HSE run on wurtzite GaN (P63mc), Mn on Ga's site next to Sc on Ga's site, charge +2, spin 1, about Cs symmetry, nucleus: Ga with 4 N at 1.92 to 2.08 Å, 3.19 Å from the atom with the most spin (remark: the isotropic part lacks core polarization) finished: principal ⁶⁹Ga hyperfine value (smallest in size) = 21.6 MHz, principal ⁶⁹Ga hyperfine value (middle in size) = 21.8 MHz, principal ⁶⁹Ga hyperfine value (largest in size) = 27.0 MHz
LDA on r2SCAN+rVV10 geometries run on short-circuited TaN(111)/Pca2_1-Hf0.5Zr0.5O2(001)/TaN(111) heterostructure with each electrode terminated by its Ta plane, cation-ordered alloy, 8 cation planes thick, rocksalt TaN coherently strained to the film, sharp interfaces, no domain walls, P with respect to cubic fluorite, nitrogen excess of 1/2 per outermost cation at the upper interface, P toward that interface (remark: not checked against measurements; an electrode reconstructed; the film became distorted at an interface; an electrode reconstructed in the reference capacitor) finished: shift of the top interface's electron barrier from the stoichiometric interface's = -0.84 eV
HSE run on bixbyite indium oxide, Mo_In-V_In, charge +1, spin 1/2, on the In site with 6 O at a mean 2.18 Å and the In site with 6 O at a mean 2.19 Å, about C1 symmetry, nucleus: O with 4 In at 2.16 to 2.22 Å, 2.66 Å from the atom with the most spin (remark: this charge is never the stable one) finished: isotropic ¹⁷O hyperfine coupling a = -6.82 MHz, axial ¹⁷O hyperfine coupling b (A∥ = a + 2b) = -10.3 MHz, net spin on the atom (in its Voronoi cell) = 0.056 electrons, net s spin on the atom (in its PAW sphere) = 0.001 electrons, net p spin on the atom (in its PAW sphere) = 0.052 electrons
HSE06 at r2SCAN's lattice run on m-hafnium oxide, Ba_Hf-S_O, charge +2, at a 3-fold site of O, C1 symmetry, atom: the defect's S, with 2 O, 3 Hf and 1 Ba as neighbours finished: single-atom (Einstein) wavenumber (stiffest axis, with all other atoms held) = 561 cm-1
rev-vdW-DF2//r2SCAN+rVV10 run on ScF3(100) (6-fold coordinated site), reaction Sc* + 3 F* + 2 HCOOH(g) → Sc vacancy + ScF(HCOO)2(g) + 2 HF(g) at a top Sc atom (originally bonded to 6 F), cell area 1.62 nm² (remark: r2SCAN+rVV10 missed its lab check on which materials etch; includes a rearrangement of the surface; the vacancy's form may be peculiar to r2SCAN+rVV10) finished: overall reaction energy per atom removed = 4.01 eV
HSE06 on r2SCAN geometries run on amorphous mixed oxide of indium, gallium and zinc in the atomic proportions 3:1:1, O atom (bonded to 2 In and 1 Ga; 3.90 Å from the defect) at an O vacancy (charge 0; the missing O was bonded to 2 In and 2 Zn; nearest metals Zn at 1.4 Å, Zn at 1.5 Å, In at 2.4 Å, In at 2.6 Å and Zn at 3.6 Å) (remark: such values missed their lab check; a learned potential made the glass) finished: quadrupole coupling C_Q of ¹⁷O = 6.30 MHz
optB88-vdW//rev-vdW-DF2 run on overlayer of CH on Al-terminated Ni2Al3(10-11), A = 1.21 nm² (remark: not checked against measurements) finished: mean formation energy per adsorbate (0.8 per nm², against CH4(g) and H2(g)) = 0.03 eV, mean formation energy per adsorbate (4.1 per nm², against CH4(g) and H2(g)) = 0.17 eV, mean formation energy per adsorbate (5.0 per nm², against CH4(g) and H2(g)) = 0.38 eV, mean formation energy per adsorbate (5.8 per nm², against CH4(g) and H2(g)) = 0.52 eV, mean formation energy per adsorbate (8.3 per nm², against CH4(g) and H2(g)) = 0.83 eV
HSE run on GaN(0001) with an overlayer of Al2O3, O atom (bonded to 2 Al at 1.75 to 1.85 Å and 1 Ga at 1.96 Å; 3.9 Å from the defect's centre; 1.1 Å into the amorphous Al2O3 from the interface at the Ga face (0001) of GaN) at an N vacancy (charge +3; 1.5 Å into the GaN from the interface at the Ga face (0001) of GaN) in a stack (remark: one small model of the interface; the glass has partly ordered; includes a wider rearrangement of the stack; atoms move off their sites) finished: intrinsic-atomic-orbital (IAO) charge of O (ground state) = -0.85 e
PBEsol on HSE06 geometries run on zinc-blende gallium arsenide (F-43m, cubic), N_As-Se_As, charge 0, spin 1/2, about Cs symmetry, nucleus: Ga with 1 N at 2.06 Å and 3 As at 2.50 to 2.52 Å, 3.36 Å from the atom with the most spin, mean of 2 alike (remark: this charge is never the stable one; the cell is far too small for this state) finished: net spin on the atom (in its Voronoi cell) = 0.040 electrons
HSE06+D3(BJ) run on O dangling bond (backed by one Si) with added H near the interface of amorphous SiO2 on monolayer MoS2, z = 0.8 Å into amorphous SiO2, with z = 0 at interface 2 (remark: one site in one model; a lower structure may be missing; this method missed its lab check) finished: passivation reaction energy (negative if exothermic) exchanging atoms with H2 molecules (Fermi level at mid-gap of monolayer MoS2) = -2.61 eV
LAK on r2SCAN geometries run on amorphous In-Ga-Zn oxide (In:Ga:Zn = 1:2:1), O atom (bonded to 1 In and 3 Zn; 3.56 Å from the defect) at interstitial H (charge -1; as H on metal; nearest metals Ga at 1.6 Å, Zn at 2.2 Å, Zn at 2.6 Å, Ga at 3.1 Å and Ga at 3.2 Å) (remark: such values missed their lab check; a learned potential made the glass; usually not the lowest form at this charge; includes a lasting rearrangement of the glass) finished: quadrupole coupling C_Q of ¹⁷O = -2.07 MHz
r2SCAN+rVV10 run on 8-formula-unit anatase TiO2 cell containing 1 substitutional B_Ti and 1 interstitial H_i, lowest in energy of the arrangements tried, cell shape and volume relaxed, space group P1, parent anatase cell axes with a ≤ b (remark: this method missed its lab check; the cell is polar, so this may be a frozen ferroelectric's response) finished: soft-mode share of the ionic permittivity along c = 0.15
RPBE//rev-vdW-DF2 run on dissociation of adsorbed cyclo[C(CH2CH3)CH(O)CHCHCH] into cyclo[C(CHCH3)CH(O)CHCHCH]* and H* on Rh(100) finished: activation barrier from the adsorbed reactant = 0.49 eV
r2SCAN+rVV10//rev-vdW-DF2 run on elementary step Mo(NH)F4* + H* → Mo(NH)F3* + HF* on β-Mo2N(001) with mixed Mo/N termination (remark: the same calculation in rev-vdW-DF2 missed its lab check; only an estimate, as no saddle converged) finished: activation barrier from the separately adsorbed reactants = 2.15 eV
rev-vdW-DF2 run on the reaction Mo(PF3)6* → Mo(PF3)5* + PF3* on Si-terminated tetragonal MoSi2(112) precovered with 1.8 PF3 per nm², 1.65 nm² cell (remark: this method missed its lab check on clean surfaces' barriers; counts from the reactant's rearranged layer) finished: energy of the transition state relative to the gas-phase reactant = 0.57 eV, energy of the transition state less that on the clean surface, both relative to the gas = -0.26 eV
GGA-PBEsol run on interstitial N at the coincidence interface of Si-terminated CoSi2(111) with Ru(0001), one solute atom per 0.86 nm², matched at 7:13 surface cells, rotated by 5.2°, Ru strained by 2% and 2% (remark: not checked against measurements; an idealized interface, with no sites tried inside the Ru; it has slipped into the other material's first layer) finished: segregation energy from its most stable form, which pushes one Co off its site into an interstice, in bulk CoSi2 (negative if bound) (most stable site) = -0.67 eV
HSE run on monoclinic ZrO2 (P21/c), Ca on Zr's site next to N on O's site, in its lowest form at each charge (remark: not checked against measurements) finished: transition level above valence band (+3/+2) = 1.18 eV, pressure coefficient of the transition level's height above the valence band (+3/+2) = -27 meV/GPa, pressure coefficient of the transition level's depth below the conduction band (+3/+2) = 23 meV/GPa
HSE run on H interstitial near the Si2N2O–Si(001) interface, amorphous Si2N2O layer, 0.4 Å away from interface 2, bonded to 1 nitrogen atom(s) when the charge is +1 and 1 when it is -1 (remark: one site in one model; the H stays a proton, with its electrons on the stack's own atoms) finished: net spin moment (charge state 0) = 1 μB, length of the H atom's shortest bond, to N (charge state 0) = 1.009 Å, intrinsic atomic orbital (IAO) charge of the H atom (charge state 0) = 0.32 e, largest Hirshfeld spin of one atom, on Si (charge state 0) = 0.41 μB
optB88-vdW//rev-vdW-DF2 run on elementary step Si2Cl6* → 2 SiCl3* on a NiSi(111) slab exposing both Ni and Si and precovered with 6.9 CO/nm², A = 1.16 nm² (remark: the same calculation in rev-vdW-DF2 missed its lab check on clean surfaces' barriers; the surface itself rearranges; only an estimate, as no saddle converged) finished: activation barrier from the adsorbed reactant = 2.53 eV, energy of the transition state relative to the gas-phase reactant = 1.72 eV
optB86b-vdW on r2SCAN geometries run on tetragonal Ti2N (dititanium nitride) (P4_2/mnm, tetragonal), Sc_Ti (remark: not checked against measurements) finished: solution energy (against bulk Sc and bulk Ti) = 0.43 eV
r2SCAN on HSE06 geometries run on HfZrO4 (HZO) (Pc, monoclinic), Sr_Hf-Sr_Hf, polar orthorhombic phase, Hf and Zr in alternate (001) planes, charge -1, spin 1/2, about C1 symmetry, nucleus: Sr with 8 O at 2.22 to 2.70 Å, part of the defect, 2.28 Å from the atom with the most spin (remark: this charge is never the stable one) finished: net spin on the atom (in its Voronoi cell) = 0.025 electrons
r²SCAN run on GaP (F-43m) with Se replacing 1.56% of the P atoms (3.9×10²⁰ cm⁻³), neutral dopants on a regular lattice, r2SCAN cell of the dopant-free crystal, SOC off (remark: the same calculation in HSE06 missed its lab check; the sampled k-points may miss some valleys) finished: optical effective mass (undoped host with as many electrons in jellium) = 0.396 m_e, unscreened plasma energy (undoped host with as many electrons in jellium) = 1.16 eV
TASK on r2SCAN geometries run on Zn2SnO4 (P4122) with Ce on 3.12% of the Zn sites (7.7×10²⁰ cm⁻³), periodic array of neutral dopants, site beside 4 O, at the undoped r2SCAN lattice, no spin-orbit coupling (remark: not checked against measurements; the relaxation didn't fully converge) finished: share of the conduction band edge on Ce = 0.5 %, spin splitting of the conduction band edge (minority minus majority) = 0.006 eV
r2SCAN+rVV10 run on the (01-11) surface of hexagonal (P-3m1) La2O3, with water at a chemical potential of -1.5 eV from a free molecule's energy at 0 K, lowest termination found (remark: not checked against measurements) finished: water coverage = 1.8 H2O per nm²
PBEsol ΔSCF on r2SCAN+rVV10 geometries run on Ru(0001), with a full layer of H in fcc hollows, N atom (bonded to 2 C and Si) of intact adsorbed SiH3(NEt2), coverage 0.99 per nm² (remark: not checked against measurements) finished: core-level N 1s binding-energy shift (relative to N bonded to 2 C and Si in gaseous SiH3(NEt2), after adding the adsorbate-free surface's work function) = -0.76 eV
DD-r2SCAN run on 2H-tungsten diselenide, V_W, μ_tot(q = 0) = 2 μB, μ_tot(q = -1) = 3 μB, q = 0 in a metastable atomic configuration (remark: the spin is unsure; the carrier changes its orbital on the way; such barriers missed their lab check, and real ones can be far lower) finished: Marcus capture barrier (hole capture at charge -1) = 0.36 eV
rev-vdW-DF2//r2SCAN+rVV10 run on AgCl(100), reaction AgI* → Ag vacancy + AgI(g) at a top Ag atom (originally bonded to 4 Cl), 1.81 nm² cell (remark: not checked against measurements; the whole slab distorted, so it may not be the real surface) finished: desorption energy of the etch product = 2.41 eV
r2SCAN+rVV10 run on Cl2 on alpha-cristobalite SiO2(101) bearing 4.9 surface F per nm², molecularly adsorbed at 0.61 per nm² finished: shortest nonbonded distance from adsorbate Cl to surface Si = 3.66 Å, largest change in Cl-Cl bond length on adsorption = 0.002 Å
r²SCAN run on zinc-blende-type AlN alloyed with Be and Sn at cation fractions of 8.33% and 8.33%, respectively, relaxed lattice parameters and positions (zero stress), one Al40Be4Sn4N48 SQS, no configurational averaging (remark: not checked against measurements) finished: lattice constant a = 4.389 Å
ωB97M-V//ωB97X-D3(BJ) run on gas-phase dissociative ionization e⁻ + AsH2(NMe2) → AsH2 + NMe2⁺ (rearranged) + 2 e⁻ (remark: not checked against measurements) finished: thermochemical threshold energy at 0 K = 8.01 eV
harmonic transition-state theory on r2SCAN+rVV10//rev-vdW-DF2 run on the reaction Si3H8* + Br* → SiH3SiH2SiH2* + HBr* on Si-terminated HfSi(210) (axes b < c < a) (remark: the same calculation in rev-vdW-DF2 missed its lab check on barriers; an adsorbate has partly split; close to its periodic image, so may depend on the cell's size; a much lower path may exist; the path's real top is probably higher; only an estimate, as no saddle converged) finished: log10 of the forward rate constant in s⁻¹ (200 °C, per site at unit coverages) = -15.2, log10 of the forward rate constant in s⁻¹ (300 °C, per site at unit coverages) = -10.0, log10 of the forward rate constant in s⁻¹ (400 °C, per site at unit coverages) = -6.3, log10 of the backward rate constant in s⁻¹ (300 °C, per site at unit coverages) = 0.8
GGA-PBEsol run on C diffusion along the coincidence interface of Cu(111) with N-terminated wurtzite AlN(000-1), matched at 13:9 surface cells, rotated by 13.9°, AlN strained by -2.2% and -2.2% (remark: the same calculation in r2SCAN missed its lab check; an idealized interface; the cell's two interfaces act on each other across the thin layer) finished: energy of the substitutional C above the most stable state of C there = 0.28 eV, energy of the interstitial C above the most stable state of C there = 0.00 eV